At the DFT (LDA) level, rhombohedral Sb₂Te₃ (remark: doubtful: the gap is so narrow that the bands may be crossed or inverted) shows a computed direct gap E_g,dir of 0.064 eV.